The reaction Si-H* + MoCl5 → Si-Cl* + MoHCl4 on Si0.5Ge0.5(100)-(2×1), with one H on each dimer atom (1.22 nm² cell) was studied in r²SCAN+rVV10 (remark: one random arrangement of the alloy), where its length of the new Si-Cl bond in the product equals 2.08 Å.